Computed values

Q: What does r²SCAN+U give for MnPO4 (space group C2/c) (at 600 K)?
A: The phonon thermal conductivity (κph) is 4.6 W/mK, the lattice thermal conductivity κ_pure of isotopically pure material is 4.6 W/mK, the lattice thermal conductivity at a crystallite size of 100 nm is 3.7 W/mK, the lattice heat diffusivity is 1.4 mm²/s, the volumetric specific heat at constant volume is 3.25 MJ/(m³ K) and the heat-capacity-weighted relative anharmonic linewidth (% of phonon frequency) is 3.4.